{"compound": "gallium zinc oxide (amorphous, 2 Ga per 1 Zn)", "system": "Ga atom (neighbours O at 1.86, 1.97, 2.04 and 2.09 Å; H at 1.60 Å; nearest metal Zn at 2.91 Å; 1.6 Å from the defect) at an O vacancy holding two H (charge 0; as two H on metals; the missing O was bonded to 2 Ga and 2 Zn; nearest metals Zn at 1.7 Å, Ga at 2.0 Å, Ga at 2.2 Å, Zn at 2.4 Å and Zn at 3.5 Å)", "method": "HSE06 ΔSCF on r²SCAN geometries", "remark": "not checked against measurements; a learned potential made the glass", "ΔBE(Ga 2p) relative to the Ga mean in the defect-free film [eV]": -0.10}
{"compound": "Al2O3 on In0.5Ga0.5As(110)", "system": "Ga atom (bonded to 1 F at 1.92 Å and 3 As at 2.43 to 2.57 Å; bonded to the added F; 1.4 Å into the In0.5Ga0.5As from the interface) at an As dangling bond (backed by two Ga and one In) with added F (charge -2; 1.7 Å into the In0.5Ga0.5As from the interface) in a stack", "method": "r²SCAN ΔSCF on HSE06 geometries", "remark": "atoms' shifts narrowly missed their lab check; one small model of the interface; the alloy is an ordered stand-in; the passivant doesn't stay bonded at the defect; the defect has rebonded away from its first site", "Ga 2p BE shift (reference: mean line position inside defect-free In₀.₅Ga₀.₅As) [eV]": -0.40}
{"compound": "amorphous Ga-Zn oxide (Ga:Zn = 5:1)", "system": "Ga atom (neighbours O at 1.95, 1.98, 2.07, 2.12 and 2.13 Å; H at 1.71 Å; nearest metal Ga at 2.69 Å; 1.71 Å from the defect) at an O vacancy holding two H (charge 0; as two H on metals; the missing O was bonded to 3 Ga; nearest metals Ga at 1.7 Å, Ga at 1.9 Å, Ga at 2.1 Å, Zn at 2.9 Å and Ga at 3.0 Å)", "method": "HSE06 ΔSCF on r²SCAN geometries", "remark": "not checked against measurements; a learned potential made the glass", "ΔBE(Ga 2p) relative to the Ga mean in the defect-free film [eV]": -0.24}
{"compound": "amorphous In-Ga oxide (In:Ga = 1:5)", "system": "Ga atom (with a share of the trapped electrons; neighbours O at 1.86, 1.90 and 1.96 Å; nearest metal Ga at 2.62 Å; 1.41 Å from the defect) at an O vacancy (charge 0; the missing O was bonded to 1 In and 2 Ga; nearest metals Ga at 1.3 Å, Ga at 1.4 Å, In at 2.6 Å, Ga at 3.3 Å and In at 3.7 Å)", "method": "LAK ΔSCF on r²SCAN geometries", "remark": "not checked against measurements; a learned potential made the glass", "ΔBE(Ga 2p) relative to the Ga mean in the defect-free film [eV]": -0.64}